Computed values

We ran PBEsol ΔSCF on r²SCAN+rVV10 geometries on a surface Ti atom (bonded to 6 O; 1.4 Å below the adsorbate-free surface's top heavy atom) beside intact adsorbed HfCl4 on hydroxylated anatase TiO2 (001) facet with 4.7 singly coordinated OH groups per nm² (adsorbate coverage of 0.78 per nm²) (remark: its lab check passed, but had no case like this; the real surface's full reconstruction is left out; its calibration, in a metal, may not carry over; less sure for a transition metal in a compound) and found that its Ti 2p3/2 binding energy (referenced to the vacuum level of the adsorbate-free surface, calibrated to one measured line) is 462.66 eV.
We ran PBEsol ΔSCF on r²SCAN+rVV10 geometries on a surface Ti atom (bonded to 5 N, and to Ga of the adsorbate; 0.1 Å below the adsorbate-free surface's top heavy atom) beside intact adsorbed GaCl3 on bare TiN(100) (coverage 0.86 per nm²) (remark: its lab check passed, but had no case like this; partly dissociated, with a bond stretched by over 18%; its calibration, in a metal, may not carry over; at best metastable, as a reacted form is lower) and found that its Ti 2p3/2 BE (vs. E_F, one-point calibration to experiment) is 454.85 eV.
We ran r²SCAN ΔSCF on r²SCAN+rVV10 geometries on a surface Ti atom (bonded to 9 Ti, and to Cl and Hf of the adsorbate; 0.1 Å above the adsorbate-free surface's top heavy atom; one of 4 alike) beside reacted HfCl4 (split into Cl2Hf (on Ti) and 2 × Cl (on Ti)) on bare Ti(0001) (coverage 0.84 per nm²) (remark: its lab check passed, but had no case like this; other products may be lower) and found that its Ti 2p3/2 BE (vs. E_F, one-point calibration to experiment) is 453.72 eV, its Ti 2p3/2 CLS relative to the substrate component is 0.00 eV, its Ti 2p3/2 initial-state shift vs. the substrate line is 0.11 eV and its ΔBE_final(Ti 2p3/2) vs. substrate peak is -0.11 eV.